We ran r²SCAN+U+rVV10 on CsTi(C2O4)2·5H2O (P21/m, No. 11) and found that its mean Cs Bader volume is 34.5 Å3, its mean Ti Bader volume is 8.1 Å3, its mean H Bader volume is 1.7 Å3, its mean C Bader volume is 4.4 Å3 and its mean O Bader volume is 15.7 Å3.
When Sr10Si6F (I-42m) is calculated with r2SCAN, the mean Sr Bader volume is 22.3 Å3, the mean Si Bader volume is 45.4 Å3 and the mean F Bader volume is 15.9 Å3.
We ran r2SCAN on KNa2MgH5 (Immm) and found that its mean K Bader volume is 21.2 Å3, its mean Na Bader volume is 10.0 Å3, its mean Mg Bader volume is 5.8 Å3 and its mean H Bader volume is 15.6 Å3.
When PrCrGe3 (P63/mmc, No. 194) is calculated with r2SCAN, the mean Pr Bader volume is 20.1 Å3, the mean Cr Bader volume is 12.2 Å3 and the mean Ge Bader volume is 21.7 Å3.